When La4B3C4 in P2/m is calculated with r2SCAN, the elastic constant C11 is 165 GPa, the elastic constant C12 is 69.2 GPa, the elastic constant C13 is 52.5 GPa, the elastic constant C22 is 169 GPa, the elastic constant C23 is 31.0 GPa and the elastic constant C33 is 208 GPa.